DFT results

Task: estimate the vdW-DF2 result for Mo6GaGe [Pm-3] (remark: doubtful: it includes the strain energy of another functional's geometry).
Answer: mixing energy relative to Mo3Ge and Mo3Ga in the Pm-3n structure -8.149 meV per atom

Task: estimate the PBEsol result for Y2AgSi [Fm-3m] (using the La2AgSi cell parameters).
Answer: density of electronic states g(E) within roughly 0.2 eV on either side of the Fermi level 0.917 states/eV per atom and avg. Fermi velocity vF 2.784 10⁵ m/s

Q: What does PBEsol give for SrPdAlSi2 [I-4m2]?
A: The in-plane ρλ product is 18.36 10⁻¹⁶ Ω m², the product of resistivity and electron mean free path along the c direction is 26.09 10⁻¹⁶ Ω m², the ν (Hill average) is 0.251, the aggregate compressional wave velocity VP is 5.846 km s⁻¹, the transverse acoustic velocity vT in polycrystalline form is 3.370 km s⁻¹ and the θD from the mean sound velocity is 423.5 K.

Task: estimate the PBEsol result for ordered MgSe0.5Te0.5 [P4/mmm] (+2.25% shear, axes [100] and [001]).
Answer: strain energy Es 1.255 meV per atom and τ 0.774 GPa

Q: What does TM give for HfAg2 [P4/nmm] (at 7.5 GPa)?
A: The density of electronic states g(E) within roughly 0.2 eV on either side of the Fermi level is 0.343 states/eV per atom.

Q: What does PBEsol give for TlO3Cl [R3m]?
A: The cell volume per atom is 17 Å³/atom.

Q: What does RPA@r2SCAN give for dhcp Pd?
A: The energy relative to the face-centred cubic (fcc) structure is 22.98 meV per atom.

Q: What does HSE06 give for Ta3Pt4Cu [Pmmm] (using the Ta3Ru4Cu cell parameters)?
A: The lowest zone-centre optic mode frequency (negative when imaginary) is -132.2 1/cm.

Q: What does PET-OMat-S (machine-learned potential) give for ordered In0.2Ga0.8As0.4Sb0.6 [R3m] (+0.75% axial strain in the [0001] direction)?
A: The lowest zone-centre optic mode frequency (negative when imaginary) is 31.99 1/cm.

Q: What does PET-OMat-S (machine-learned potential) give for NaAlPH [P63mc]?
A: The cell volume per atom is 18 Å³/atom.

Task: estimate the HISS result for BaPbWO6 [P312] (at a pressure of 4 GPa).
Answer: calculated bandgap energy 3.3 eV

Q: What does HSE06 give for FeRhCoSi [F-43m] (+2% uniaxial strain along [001]) (remark: without LO-TO splitting)?
A: The maximum zone-center phonon frequency (no LO-TO splitting) is 286 1/cm.

Q: What does r2SCAN give for B6As5N [P31m]?
A: The cell volume per atom is 12 Å³/atom.

Task: estimate the HSEsol result for Sn4Pb [I4/m].
Answer: calculated bandgap energy 0.0 eV

Q: What does r2SCAN give for SrRuP [P4/nmm]?
A: The density of electronic states g(E) within roughly 0.2 eV on either side of the Fermi level is 0.522 states/eV per atom.

Task: estimate the optB88-vdW result for BFCl2 [Cmcm] (at a pressure of 6 GPa).
Answer: lowest zone-centre optic mode frequency (negative when imaginary) 82.04 1/cm

Task: estimate the PBEsol+D3(BJ) result for Ca3BAsO3 [P63/mmc] (remark: doubtful: it includes the strain energy of another functional's geometry).
Answer: E_form -2.5 eV per atom

Task: estimate the HSE06 result for Ga3BP4 [P-4m2].
Answer: calculated min. direct gap 1.365 eV

Q: What does PBEsol give for ordered In0.75Ga0.25Sb [Pmm2]?
A: The bulk modulus B is 44 GPa.

Task: estimate the LDA result for Ag2ZnCd [I-4m2] (on the lattice of Ag2ZnIn).
Answer: density of electronic states g(E) within roughly 0.2 eV on either side of the Fermi level 0.290 states/eV per atom and avg. Fermi velocity vF 12.78 10⁵ m/s

Task: estimate the r2SCAN result for Cd3SSe2 [P3m1].
Answer: lowest zone-centre optic mode frequency (negative when imaginary) 22.16 1/cm

Q: What does r2SCAN give for Al3N2As [I-4m2] (using the Al3N2P cell parameters)?
A: The average nearest-neighbor distance ⟨dNN⟩ is 1.995 angstrom and the average distance from the As site to its 4 nearest neighbors is 2.312 angstrom.

Task: estimate the HSEsol result for In3Ga3P5Bi [Cm].
Answer: electron effective mass 0.09 m_0

Task: estimate the PBEsol result for HfZrN2O [I4mm] (remark: without LO-TO splitting).
Answer: maximum zone-center phonon frequency (no LO-TO splitting) 775 1/cm

Q: What does OFR2 give for Co3CuAl2 [P4mm]?
A: The net magnetization is 0.4 μB per atom.

Task: estimate the PBEsol result for ordered In0.5Al0.5P [P3m1] (-2.25% axial strain in the [0001] direction).
Answer: cell volume per atom 23 Å³/atom

Q: What does LDA give for HgCd2Se3 [Cc] (remark: doubtful: it includes the strain energy of another functional's geometry)?
A: The E_form is -0.4 eV per atom.

Q: What does MACE-MPA-0 (machine-learned potential) give for Ca2ZnAl3 [R-3m] (remark: without LO-TO splitting)?
A: The maximum zone-center phonon frequency (no LO-TO splitting) is 261 1/cm.

Q: What does PET-OMat-S (machine-learned potential) give for BeHgMnSe3 [Imm2] (remark: not the ground state; without LO-TO splitting)?
A: The maximum zone-center phonon frequency (no LO-TO splitting) is 463 1/cm.

Q: What does HSE06 give for Hf3Zr [Pm-3m]?
A: The E_form is 0.1 eV per atom.

Q: What does MS1 give for HfTi2C3 [P3m1]?
A: The calculated bandgap energy is 0.0 eV.

Q: What does PBEsol give for Mo2CoPt5 [Amm2]?
A: The net magnetization is 0.1 μB per atom.